{"formula": "InGaZnO4 in a low-density amorphous state at 5.53 g/cm³", "case": "metal with the most spin at an O vacancy holding one H (charge 0; with one electron trapped on metals)", "xc": "LAK on r²SCAN geometries", "remark": "not checked against measurements; a learned potential made the glass; the isotropic part lacks core polarization; such forms are almost never the stable ones; some sites may ionize in a larger cell; some sites aren't minima in HSE06", "mean isotropic ⁶⁹Ga hyperfine coupling constant over 4 sites where that is Ga [MHz]": 2199, "lowest isotropic ⁶⁹Ga hyperfine coupling constant among 4 sites where that is Ga [MHz]": 1374, "highest ⁶⁹Ga Fermi-contact hyperfine coupling across 4 sites where that is Ga [MHz]": 3442, "1σ scatter of the gallium-69 isotropic hyperfine interaction over 4 sites where that metal is Ga [MHz]": 986}